DFT results

YLuCu₄O₈ in I4̄, no. 82
functional: MACE-MPA-0 (machine-learned potential)
V/N: 11.0 Å^3/atom

(010)-oriented Au₃InAl surface in P2₁/m, no. 11, 8.5-Å-thick slab
functional: PBEsol
remark: doubtful
DOS near E_F (about ±0.2 eV): 0.333 states/eV per atom

(110)-oriented TiTaWRu surface in P4mm, no. 99, 13.3-Å-thick slab
functional: HSE06
DOS near E_F (about ±0.2 eV): 0.631 states/eV per atom

Pt2GeSn in Pmmn, neutral Pt-on-Sn antisite, 32-atom cell
functional: r2SCAN+SOC
DOS near E_F (about ±0.4 eV): 0.401 states/eV per atom